Calculated properties

At the rSCAN level, Na3ScO3 (#221) shows a computed band gap of 2.65 eV.